With PBEsol on HSE06 geometries, we obtain for the O self-interstitial in bixbyite In2O3 in Ia-3, No. 206 (charge +1, spin 1/2, about C1 symmetry, nucleus: In with 6 O at 2.13 to 2.25 Å, 4.85 Å from the atom with the most spin) (remark: the isotropic part lacks core polarization) an indium-115 isotropic HFC constant of -7.20 MHz and an anisotropic ¹¹⁵In hyperfine interaction constant b (A∥ = a + 2b) of 0.92 MHz.